According to SevenNet-l3i5 (machine-learned potential), a neutral Zn-site vacancy (V<sub>Zn</sub>) (site 3 of 3) in MgPd<sub>6</sub>Zn<sub>5</sub> (space group Cmmm, no. 65) (vs. pure elements, 36 atoms/cell) has an E<sub>f</sub> of 1.4 eV.
At the r²SCAN+rVV10 level, a neutral Sn-site vacancy (V<sub>Sn</sub>) (next to 3 Ge and 1 Sn) in ordered Sn<sub>0.25</sub>Si<sub>0.25</sub>Ge<sub>0.5</sub> (space group Pm, no. 6) (vs. pure elements, 32 atoms/cell) shows an E<sub>f</sub> of 2.4 eV.
According to AM05, a neutral Rh antisite on the Ni site (Rh<sub>Ni</sub>) in TaRhNi<sub>4</sub> (space group F-43m, no. 216) (vs. pure elements, 24 atoms/cell) (remark: doubtful: it includes the strain energy of another functional's geometry) has an E<sub>f</sub> of 0.5 eV.
According to r²SCAN-L, the neutral H interstitial (H<sub>i</sub>) in Pd<sub>2</sub>AuIn (space group P4/mmm, no. 123) (vs. pure elements, 32 atoms/cell) (remark: doubtful: it includes the strain energy of another functional's geometry) has an E<sub>f</sub> of 0.4 eV.
At the DFT (LDA) level, a neutral Sn-site vacancy (V<sub>Sn</sub>) in Ti<sub>2</sub>ZnSn (space group P4/mmm, no. 123) (vs. pure elements, 32 atoms/cell) (remark: doubtful: it includes the strain energy of another functional's geometry) shows an E<sub>f</sub> of 3.4 eV.
At the BEEF-vdW level, a neutral In antisite on the Sb site (In<sub>Sb</sub>) (site 2 of 4) in Au<sub>4</sub>In<sub>3</sub>SnSb<sub>4</sub> (space group Cm, no. 8) (vs. pure elements, 36 atoms/cell) (remark: doubtful: it includes the strain energy of another functional's geometry) shows an E<sub>f</sub> of -0.6 eV.
According to hybrid DFT (HSE06), a neutral Pd-site vacancy (V<sub>Pd</sub>) in Sr<sub>2</sub>PdAl (space group R3m, no. 160) (vs. pure elements, 28 atoms/cell) (remark: doubtful: it includes the strain energy of another functional's geometry) has an E<sub>f</sub> of 2.5 eV.
At the DFT (r2SCAN) level, a neutral Al antisite on the Ir site (Al<sub>Ir</sub>) in Zr<sub>3</sub>Ir<sub>2</sub>RhAl<sub>3</sub> (space group P31m, no. 157) (vs. pure elements, 27 atoms/cell) shows an E<sub>f</sub> of 1.4 eV.
According to r²SCAN+rVV10, a neutral Cr-site vacancy (v<sub>Cr</sub>) in V<sub>4</sub>CrFe<sub>3</sub> (space group P4/mmm, no. 123) (vs. pure elements, 32 atoms/cell) (remark: doubtful: it includes the strain energy of another functional's geometry) has an E<sub>f</sub> of 3.1 eV.
According to r²SCAN+rVV10, a neutral Pt antisite on the Ni site (Pt<sub>Ni</sub>) (site 1 of 4) in MnFePt<sub>2</sub>Ni<sub>4</sub> (space group Pmm2, no. 25) (vs. pure elements, 32 atoms/cell) (remark: doubtful: it includes the strain energy of another functional's geometry) has an E<sub>f</sub> of -0.1 eV.
At the hybrid DFT (HSE06) level, a neutral Al antisite on the Mg site (Al<sub>Mg</sub>) in a sheet of Mg<sub>2</sub>Al<sub>2</sub>S<sub>2</sub>Se<sub>3</sub> (vs. pure elements, 36 atoms/cell) (remark: doubtful: it includes the strain energy of another functional's geometry) shows an E<sub>f</sub> of 2.2 eV.
At the optB88-vdW level, a neutral Ir-site vacancy (V<sub>Ir</sub>) (next to 12 Ir) in Ir<sub>7</sub>Al (space group Fm-3m, no. 225) (32-atom simulation cell, Al-rich chemical potentials) (remark: doubtful: it includes the strain energy of another functional's geometry) shows an E<sub>f</sub> of 2.1 eV.
At the SevenNet-l3i5 (machine-learned potential) level, a neutral Hg-on-Zn antisite in CdHg2ZnTe4 (space group R3m) (32-atom cell, from the pure elements) shows an E<sub>f</sub> of 0.5 eV.
According to DFT (r2SCAN), a neutral Ta antisite on the Fe site (Ta<sub>Fe</sub>) in TaFeAs (space group Pnma, no. 62) (vs. pure elements, 24 atoms/cell) has an E<sub>f</sub> of 1.6 eV.
According to r²SCAN+D4, a neutral F-site vacancy (V<sub>F</sub>) (site 1 of 3) in CuZnF<sub>5</sub> (space group C2/c, no. 15) (vs. pure elements, 28 atoms/cell) (remark: not the ground state; doubtful: it includes the strain energy of another functional's geometry) has an E<sub>f</sub> of 2.0 eV.
According to PET-MAD-S 1.6 (machine-learned potential), a neutral Mo interstitial (Mo<sub>i</sub>) in MoSiC<sub>2</sub> (space group R3m, no. 160) (vs. pure elements, 32 atoms/cell) has an E<sub>f</sub> of 2.7 eV.